DFT results

Formula & Symmetry & System & Functional & Result \\
\hline
Ba6NiRh & #148 & - & r²SCAN & site moments (Ni) 0.14 μB; site moments (Rh) 0.05 μB \\
Na2Li3CoO4 & #58 & - & r²SCAN+U & mean Bader basin volume (Na) 8.3 Å³; mean Bader basin volume (Li) 2.9 Å³; mean Bader basin volume (Co) 9.9 Å³; mean Bader basin volume (O) 17.3 Å³ \\
AgCuRuF6 & #102 & - & r²SCAN & mean Bader basin volume (Ag) 18.2 Å³; mean Bader basin volume (Cu) 11.2 Å³; mean Bader basin volume (Ru) 11.6 Å³; mean Bader basin volume (F) 13.6 Å³ \\
Ca6Pd2N & #14 & - & r²SCAN & computed band gap 0.00 eV \\
Tl3Bi2NpSe6 & #12 & - & r²SCAN+rVV10 & distance to the next valence band of its spin 0.14 eV \\
Li2Fe3PtO8 & #166 & - & r²SCAN+U & states at the Fermi level 0.20 per eV per atom \\
LaCu4Ga6 & #187 & - & r²SCAN & shear modulus 40.3 GPa; Young's modulus 107 GPa; Poisson ratio 0.32; density 7.66 g/cm³; hydrostatic bulk modulus 98.8 GPa; universal anisotropy index 0.22 \\
Al2GeSe4 & #66 & - & r²SCAN & mean electron mass 0.51 m_e \\
Zr2TiAs2 & P4/mbm & - & r²SCAN & elastic constant (C11) 211 GPa; elastic constant (C12) 80.9 GPa; elastic constant (C13) 102 GPa; elastic constant (C33) 221 GPa; elastic constant (C44) 86.3 GPa; elastic constant (C66) 84.2 GPa \\
K2NiVSe4 & Fddd & - & r²SCAN+rVV10 & field gradient Vzz (K) 0.87 ×10²¹ V/m²; field gradient's asymmetry (K) 1; quadrupole coupling size (K) 1.27 MHz; highest NQR line (K) 0.733 MHz; field gradient Vzz (Ni) -12.8 ×10²¹ V/m²; field gradient's asymmetry (Ni) 0.20 \\
Ba3MgSn2 & Ibam & - & r²SCAN & energy of formation -0.65 eV/atom \\
UOs2Si2 & #139 & - & r²SCAN & states at the Fermi level 0.61 per eV per atom \\
MnFeOTe & #11 & - & r²SCAN & nearest neighbours (Fe–O) 1.91 Å; nearest neighbours (Mn–O) 2.01 Å; nearest neighbours (Fe–Te) 2.62 Å \\
SrIn2S4 & #66 & - & r²SCAN+rVV10 & nearest neighbours (In–S) 2.43 Å; nearest neighbours (Sr–S) 3.09 Å \\
C14H20CuN10O8 & #2 & - & r²SCAN+rVV10 & magnetisation 0.024 T \\
NiSn4 & Fddd & 119Sn Mössbauer spectrum & r²SCAN & isomer shift against CaSnO3 or SnO2 (Sn) 2.29 mm/s; quadrupole splitting (Sn) 0.95 mm/s; field gradient Vzz (Sn) -11.0 ×10²¹ V/m²; field gradient's asymmetry (Sn) 0.55 \\